Calculated properties

HfZrSe4, sheet
functional: DFT (LDA)
lowest optical phonon frequency at Γ (imaginary shown as negative): 24.76 cm^-1

Al₃BiO₆ [#8]
functional: SevenNet-l3i5 (machine-learned potential)
lowest optical phonon frequency at Γ (imaginary shown as negative): 70.76 cm^-1

ZrO2 [C2/m]
functional: DFT-PBEsol
lowest optical phonon frequency at Γ (imaginary shown as negative): 95.46 cm^-1
average ε∞: 4.345
polarization-averaged long-wavelength refractive index: 2.084
experimental value: ZrO2 (phase not stated): electronic permittivity = 4.8 (from refractive index squared), refractive index = 2.19 (average index)

GeSiO₄ [#119], on the lattice of SnSiO4
functional: DFT-PBEsol
lowest optical phonon frequency at Γ (imaginary shown as negative): 164.0 cm^-1

delta-TiN, +0.75% biaxial strain in the (001) plane
functional: PBE+D3(BJ)-ATM
lowest optical phonon frequency at Γ (imaginary shown as negative): 507.0 cm^-1

Al₄SbPAs₂ [#6], -2% biaxial strain in the (001) plane
functional: PET-OMat-S (machine-learned potential)
lowest optical phonon frequency at Γ (imaginary shown as negative): 48.64 cm^-1

SnGe7 [P3m1]
functional: GFN1-xTB (tight binding)
lowest optical phonon frequency at Γ (imaginary shown as negative): 32.65 cm^-1

SnLi₄H₄ [#87]
functional: SevenNet-l3i5 (machine-learned potential)
remark: doubtful: it relaxed to a cell whose proportions differ from the given one's by over 8%
lowest optical phonon frequency at Γ (imaginary shown as negative): 119.6 cm^-1

PbAlMn [#129]
functional: SevenNet-l3i5 (machine-learned potential)
lowest optical phonon frequency at Γ (imaginary shown as negative): 65.23 cm^-1

Ca2ZnO2Cl2 [I4/mmm], at 5 GPa
functional: PBEsol+D3
lowest optical phonon frequency at Γ (imaginary shown as negative): 119.0 cm^-1

Al₂PAs [#156], +3% biaxial strain in the (0001) plane, other dimensions held
functional: GFN1-xTB (tight binding)
lowest optical phonon frequency at Γ (imaginary shown as negative): 74.08 cm^-1

SnTiBa₂Se₆ [#123]
functional: SevenNet-l3i5 (machine-learned potential)
lowest optical phonon frequency at Γ (imaginary shown as negative): -134.6 cm^-1